According to DFT (r2SCAN), SmPd5Ag2 in I4/mmm has an E_f of -0.5 eV per atom.
According to DFT (r2SCAN), La2Ti4O11 in R-3c has an E_f of -3.5 eV per atom.